Q: What does r2SCAN on HSE06 geometries give for Ir on Si's site in α-quartz SiO2 (P3221) (charge -3, spin 1, about C1 symmetry, nucleus: Si with 3 O at 1.66 to 1.68 Å and 1 Ir at 2.23 Å, 2.23 Å from the atom with the most spin) (remark: the ground state is unsure)?
A: The net spin on the atom (in its Voronoi cell) is -0.008 electrons.

Task: estimate the HSE06 on r2SCAN geometries result for an In atom (bonded to 5 O; 3.28 Å from the defect) at an O vacancy (charge +2; the missing O was bonded to 1 Ga and 2 Zn; nearest metals Ga at 2.0 Å, Zn at 2.1 Å, Zn at 2.7 Å, Ga at 3.1 Å and Ga at 3.1 Å) in amorphous InGaZnO₄ generated with a cooling rate of 3 K/ps (remark: such values missed their lab check, which had only other elements; a learned potential made the glass; the structure isn't a minimum in HSE06; includes a lasting rearrangement of the glass).
Answer: quadrupole coupling C_Q of ¹¹⁵In 435 MHz